First-principles data

- AuCu5 in Cmmm: EAM (force field) volume 12.7 Å³ per atom
- BeNaP in #129: DFT-PBEsol volume 15.5 Å³ per atom